Calculated properties

Compound & Symmetry & System & Theory & Remark & Substitution energy E$_{sub}$ [eV] \\
\hline
orthorhombic Mg$_{3}$V$_{2}$O$_{8}$ (magnesium orthovanadate) & Cmce, #64 & substitutional Cu on the vanadium site, 1/4 substitution & SCAN & doubtful: it includes the strain energy of another functional's geometry & 10.70 \\